Simulation summary

Calculations on Co7Fe (Im-3m) with r2SCAN yield a shortest Co–Co distance of 2.43 angstrom and a first-neighbor distance r(Fe–Co) of 2.43 angstrom.
Calculations on TlRuMgTh2 (P21/m) with r2SCAN yield a first-neighbor distance r(Mg–Ru) of 2.74 angstrom, a first-neighbor distance r(Th–Ru) of 2.77 angstrom and a first-neighbor distance r(Mg–Tl) of 2.95 angstrom.